First-principles data

Q: What does binary-encounter-Bethe (BEB) theory on Hartree-Fock orbitals with an ωB97M-V threshold give for gaseous Si(O)HBr (name: bromohydridooxosilicon) (remark: not checked against measurements)?
A: The total ionization cross section at an incident electron energy of 12 eV is 0.201 Å², the total ionization cross section at an incident electron energy of 15 eV is 1.10 Å², the total ionization cross section at an incident electron energy of 20 eV is 3.06 Å², the total ionization cross section at an incident electron energy of 30 eV is 5.74 Å², the total ionization cross section at an incident electron energy of 50 eV is 7.89 Å² and the total ionization cross section at an incident electron energy of 70 eV is 8.32 Å².

Q: What does binary-encounter-Bethe (BEB) theory on Hartree-Fock orbitals with an ωB97M-V threshold give for gaseous PO2I (name: iododioxophosphorus) (remark: not checked against measurements)?
A: The total ionization cross section at an incident electron energy of 12 eV is 0.169 Å², the total ionization cross section at an incident electron energy of 15 eV is 1.09 Å², the total ionization cross section at an incident electron energy of 20 eV is 3.04 Å², the total ionization cross section at an incident electron energy of 30 eV is 5.99 Å², the total ionization cross section at an incident electron energy of 50 eV is 8.46 Å² and the total ionization cross section at an incident electron energy of 70 eV is 9.06 Å².

Q: What does binary-encounter-Bethe (BEB) theory on Hartree-Fock orbitals with an ωB97M-V threshold give for gaseous BN (name: boron mononitride) (remark: not checked against measurements)?
A: The total ionization cross section at an incident electron energy of 12 eV is 0.0278 Å², the total ionization cross section at an incident electron energy of 15 eV is 0.391 Å², the total ionization cross section at an incident electron energy of 20 eV is 1.22 Å², the total ionization cross section at an incident electron energy of 30 eV is 2.32 Å², the total ionization cross section at an incident electron energy of 50 eV is 3.24 Å² and the total ionization cross section at an incident electron energy of 70 eV is 3.45 Å².

Task: estimate the binary-encounter-Bethe (BEB) theory on Hartree-Fock orbitals with an ωB97M-V threshold result for gaseous GaHCl2 (name: dichlorohydridogallium) (remark: not checked against measurements).
Answer: total ionization cross section at an incident electron energy of 12 eV 0.0698 Å², total ionization cross section at an incident electron energy of 15 eV 1.16 Å², total ionization cross section at an incident electron energy of 20 eV 3.54 Å², total ionization cross section at an incident electron energy of 30 eV 6.54 Å², total ionization cross section at an incident electron energy of 50 eV 8.90 Å² and total ionization cross section at an incident electron energy of 70 eV 9.34 Å²

Q: What does binary-encounter-Bethe (BEB) theory on Hartree-Fock orbitals with an ωB97M-V threshold give for gaseous Ga(OH)3 (name: trihydroxogallium) (remark: not checked against measurements)?
A: The total ionization cross section at an incident electron energy of 12 eV is 0.0278 Å², the total ionization cross section at an incident electron energy of 15 eV is 0.503 Å², the total ionization cross section at an incident electron energy of 20 eV is 1.92 Å², the total ionization cross section at an incident electron energy of 30 eV is 4.32 Å², the total ionization cross section at an incident electron energy of 50 eV is 6.74 Å² and the total ionization cross section at an incident electron energy of 70 eV is 7.65 Å².

Q: What does binary-encounter-Bethe (BEB) theory on Hartree-Fock orbitals with an ωB97M-V threshold give for gaseous GeH3Me (name: methylgermane) (remark: not checked against measurements)?
A: The total ionization cross section at an incident electron energy of 12 eV is 0.0873 Å², the total ionization cross section at an incident electron energy of 15 eV is 1.02 Å², the total ionization cross section at an incident electron energy of 20 eV is 2.93 Å², the total ionization cross section at an incident electron energy of 30 eV is 5.56 Å², the total ionization cross section at an incident electron energy of 50 eV is 7.36 Å² and the total ionization cross section at an incident electron energy of 70 eV is 7.55 Å².

Q: What does binary-encounter-Bethe (BEB) theory on Hartree-Fock orbitals with an ωB97M-V threshold give for gaseous LaBr3 (name: lanthanum tribromide) (remark: not checked against measurements; Hartree-Fock's electronic state may differ from DFT's)?
A: The total ionization cross section at an incident electron energy of 12 eV is 0.940 Å², the total ionization cross section at an incident electron energy of 15 eV is 4.40 Å², the total ionization cross section at an incident electron energy of 20 eV is 8.93 Å², the total ionization cross section at an incident electron energy of 30 eV is 13.7 Å², the total ionization cross section at an incident electron energy of 50 eV is 17.0 Å² and the total ionization cross section at an incident electron energy of 70 eV is 17.1 Å².

Task: estimate the binary-encounter-Bethe (BEB) theory on Hartree-Fock orbitals with an ωB97M-V threshold result for gaseous BMe(OMe)2 (name: dimethoxy(methyl)borane) (remark: not checked against measurements).
Answer: total ionization cross section at an incident electron energy of 12 eV 0.131 Å², total ionization cross section at an incident electron energy of 15 eV 0.845 Å², total ionization cross section at an incident electron energy of 20 eV 3.30 Å², total ionization cross section at an incident electron energy of 30 eV 7.57 Å², total ionization cross section at an incident electron energy of 50 eV 11.5 Å² and total ionization cross section at an incident electron energy of 70 eV 12.7 Å²

Q: What does binary-encounter-Bethe (BEB) theory on Hartree-Fock orbitals with an ωB97M-V threshold give for gaseous SiH2(OH)2 (name: dihydroxysilane) (remark: not checked against measurements)?
A: The total ionization cross section at an incident electron energy of 12 eV is 0.0402 Å², the total ionization cross section at an incident electron energy of 15 eV is 0.453 Å², the total ionization cross section at an incident electron energy of 20 eV is 1.75 Å², the total ionization cross section at an incident electron energy of 30 eV is 4.03 Å², the total ionization cross section at an incident electron energy of 50 eV is 6.07 Å² and the total ionization cross section at an incident electron energy of 70 eV is 6.68 Å².

Q: What does binary-encounter-Bethe (BEB) theory on Hartree-Fock orbitals with an ωB97M-V threshold give for gaseous BCl3(PH3) (name: trichloro(phosphine)boron) (remark: not checked against measurements)?
A: The total ionization cross section at an incident electron energy of 12 eV is 0.300 Å², the total ionization cross section at an incident electron energy of 15 eV is 2.07 Å², the total ionization cross section at an incident electron energy of 20 eV is 5.76 Å², the total ionization cross section at an incident electron energy of 30 eV is 10.9 Å², the total ionization cross section at an incident electron energy of 50 eV is 14.9 Å² and the total ionization cross section at an incident electron energy of 70 eV is 15.5 Å².

Q: What does binary-encounter-Bethe (BEB) theory on Hartree-Fock orbitals with an ωB97M-V threshold give for gaseous Si(GeH3)F3 (name: trifluoro(germyl)silane) (remark: not checked against measurements)?
A: The total ionization cross section at an incident electron energy of 12 eV is 0.0408 Å², the total ionization cross section at an incident electron energy of 15 eV is 0.640 Å², the total ionization cross section at an incident electron energy of 20 eV is 2.06 Å², the total ionization cross section at an incident electron energy of 30 eV is 5.05 Å², the total ionization cross section at an incident electron energy of 50 eV is 7.75 Å² and the total ionization cross section at an incident electron energy of 70 eV is 8.60 Å².

Task: estimate the binary-encounter-Bethe (BEB) theory on Hartree-Fock orbitals with an ωB97M-V threshold result for gaseous CrO2Br (name: bromodioxochromium) (remark: not checked against measurements; its ionization threshold is unsure; Hartree-Fock's electronic state may differ from DFT's).
Answer: total ionization cross section at an incident electron energy of 12 eV 0.195 Å², total ionization cross section at an incident electron energy of 15 eV 1.17 Å², total ionization cross section at an incident electron energy of 20 eV 2.95 Å², total ionization cross section at an incident electron energy of 30 eV 5.65 Å², total ionization cross section at an incident electron energy of 50 eV 7.98 Å² and total ionization cross section at an incident electron energy of 70 eV 8.61 Å²

Task: estimate the binary-encounter-Bethe (BEB) theory on Hartree-Fock orbitals with an ωB97M-V threshold result for gaseous ReO2Cl3 (name: trichlorodioxorhenium) (remark: not checked against measurements; Hartree-Fock's electronic state may differ from DFT's).
Answer: total ionization cross section at an incident electron energy of 12 eV 0.101 Å², total ionization cross section at an incident electron energy of 15 eV 1.03 Å², total ionization cross section at an incident electron energy of 20 eV 3.99 Å², total ionization cross section at an incident electron energy of 30 eV 8.80 Å², total ionization cross section at an incident electron energy of 50 eV 13.1 Å² and total ionization cross section at an incident electron energy of 70 eV 14.3 Å²

Task: estimate the binary-encounter-Bethe (BEB) theory on Hartree-Fock orbitals with an ωB97M-V threshold result for gaseous WCl6 (name: tungsten hexachloride) (remark: not checked against measurements; Hartree-Fock's electronic state may differ from DFT's).
Answer: total ionization cross section at an incident electron energy of 12 eV 0.243 Å², total ionization cross section at an incident electron energy of 15 eV 2.15 Å², total ionization cross section at an incident electron energy of 20 eV 7.29 Å², total ionization cross section at an incident electron energy of 30 eV 14.5 Å², total ionization cross section at an incident electron energy of 50 eV 20.4 Å² and total ionization cross section at an incident electron energy of 70 eV 21.5 Å²

Q: What does binary-encounter-Bethe (BEB) theory on Hartree-Fock orbitals with an ωB97M-V threshold give for gaseous CuF(NH2) (name: amidofluorocopper) (remark: not checked against measurements; Hartree-Fock's electronic state may differ from DFT's)?
A: The total ionization cross section at an incident electron energy of 12 eV is 0.0538 Å², the total ionization cross section at an incident electron energy of 15 eV is 0.354 Å², the total ionization cross section at an incident electron energy of 20 eV is 1.25 Å², the total ionization cross section at an incident electron energy of 30 eV is 2.93 Å², the total ionization cross section at an incident electron energy of 50 eV is 4.81 Å² and the total ionization cross section at an incident electron energy of 70 eV is 5.66 Å².

Task: estimate the binary-encounter-Bethe (BEB) theory on Hartree-Fock orbitals with an ωB97M-V threshold result for gaseous RhMeF2 (name: difluoro(methyl)rhodium) (remark: not checked against measurements; Hartree-Fock's electronic state may differ from DFT's).
Answer: total ionization cross section at an incident electron energy of 12 eV 0.140 Å², total ionization cross section at an incident electron energy of 15 eV 0.452 Å², total ionization cross section at an incident electron energy of 20 eV 1.90 Å², total ionization cross section at an incident electron energy of 30 eV 4.75 Å², total ionization cross section at an incident electron energy of 50 eV 7.60 Å² and total ionization cross section at an incident electron energy of 70 eV 8.64 Å²

Q: What does binary-encounter-Bethe (BEB) theory on Hartree-Fock orbitals with an ωB97M-V threshold give for gaseous ZrHF3 (name: trifluorohydridozirconium) (remark: not checked against measurements; Hartree-Fock's electronic state may differ from DFT's)?
A: The total ionization cross section at an incident electron energy of 12 eV is 0.0191 Å², the total ionization cross section at an incident electron energy of 15 eV is 0.368 Å², the total ionization cross section at an incident electron energy of 20 eV is 1.17 Å², the total ionization cross section at an incident electron energy of 30 eV is 3.21 Å², the total ionization cross section at an incident electron energy of 50 eV is 5.25 Å² and the total ionization cross section at an incident electron energy of 70 eV is 6.15 Å².

Task: estimate the binary-encounter-Bethe (BEB) theory on Hartree-Fock orbitals with an ωB97M-V threshold result for gaseous SiF3(acac) (name: (acetylacetonato)trifluorosilane) (remark: not checked against measurements).
Answer: total ionization cross section at an incident electron energy of 12 eV 0.240 Å², total ionization cross section at an incident electron energy of 15 eV 0.682 Å², total ionization cross section at an incident electron energy of 20 eV 2.96 Å², total ionization cross section at an incident electron energy of 30 eV 8.39 Å², total ionization cross section at an incident electron energy of 50 eV 14.2 Å² and total ionization cross section at an incident electron energy of 70 eV 16.3 Å²

Task: estimate the binary-encounter-Bethe (BEB) theory on Hartree-Fock orbitals with an ωB97M-V threshold result for gaseous GeCl3(OiPr) (name: trichloro(isopropoxy)germane) (remark: not checked against measurements).
Answer: total ionization cross section at an incident electron energy of 12 eV 0.119 Å², total ionization cross section at an incident electron energy of 15 eV 1.41 Å², total ionization cross section at an incident electron energy of 20 eV 5.96 Å², total ionization cross section at an incident electron energy of 30 eV 12.8 Å², total ionization cross section at an incident electron energy of 50 eV 18.7 Å² and total ionization cross section at an incident electron energy of 70 eV 20.1 Å²

Q: What does binary-encounter-Bethe (BEB) theory on Hartree-Fock orbitals with an ωB97M-V threshold give for gaseous SnF4(C2H4) (name: (ethylene)tetrafluorotin) (remark: not checked against measurements)?
A: The total ionization cross section at an incident electron energy of 12 eV is 0.0137 Å², the total ionization cross section at an incident electron energy of 15 eV is 0.279 Å², the total ionization cross section at an incident electron energy of 20 eV is 1.50 Å², the total ionization cross section at an incident electron energy of 30 eV is 5.01 Å², the total ionization cross section at an incident electron energy of 50 eV is 8.74 Å² and the total ionization cross section at an incident electron energy of 70 eV is 10.2 Å².

Task: estimate the binary-encounter-Bethe (BEB) theory on Hartree-Fock orbitals with an ωB97M-V threshold result for gaseous MoO2ClI (name: chloroiododioxomolybdenum) (remark: not checked against measurements; Hartree-Fock's electronic state may differ from DFT's).
Answer: total ionization cross section at an incident electron energy of 12 eV 0.599 Å², total ionization cross section at an incident electron energy of 15 eV 1.97 Å², total ionization cross section at an incident electron energy of 20 eV 5.00 Å², total ionization cross section at an incident electron energy of 30 eV 9.23 Å², total ionization cross section at an incident electron energy of 50 eV 12.6 Å² and total ionization cross section at an incident electron energy of 70 eV 13.4 Å²

Q: What does binary-encounter-Bethe (BEB) theory on Hartree-Fock orbitals with an ωB97M-V threshold give for gaseous SnMe3F (name: fluorotrimethyltin) (remark: not checked against measurements)?
A: The total ionization cross section at an incident electron energy of 12 eV is 0.504 Å², the total ionization cross section at an incident electron energy of 15 eV is 1.33 Å², the total ionization cross section at an incident electron energy of 20 eV is 4.25 Å², the total ionization cross section at an incident electron energy of 30 eV is 8.56 Å², the total ionization cross section at an incident electron energy of 50 eV is 12.2 Å² and the total ionization cross section at an incident electron energy of 70 eV is 13.1 Å².

Task: estimate the binary-encounter-Bethe (BEB) theory on Hartree-Fock orbitals with an ωB97M-V threshold result for gaseous HfCl3Br (name: bromotrichlorohafnium) (remark: not checked against measurements; Hartree-Fock's electronic state may differ from DFT's).
Answer: total ionization cross section at an incident electron energy of 12 eV 0.185 Å², total ionization cross section at an incident electron energy of 15 eV 1.73 Å², total ionization cross section at an incident electron energy of 20 eV 6.04 Å², total ionization cross section at an incident electron energy of 30 eV 11.3 Å², total ionization cross section at an incident electron energy of 50 eV 15.3 Å² and total ionization cross section at an incident electron energy of 70 eV 16.0 Å²

Q: What does binary-encounter-Bethe (BEB) theory on Hartree-Fock orbitals with an ωB97M-V threshold give for gaseous HfF4(PH3) (name: tetrafluoro(phosphine)hafnium) (remark: not checked against measurements; Hartree-Fock's electronic state may differ from DFT's)?
A: The total ionization cross section at an incident electron energy of 12 eV is 0.0314 Å², the total ionization cross section at an incident electron energy of 15 eV is 0.355 Å², the total ionization cross section at an incident electron energy of 20 eV is 1.85 Å², the total ionization cross section at an incident electron energy of 30 eV is 5.38 Å², the total ionization cross section at an incident electron energy of 50 eV is 8.86 Å² and the total ionization cross section at an incident electron energy of 70 eV is 10.2 Å².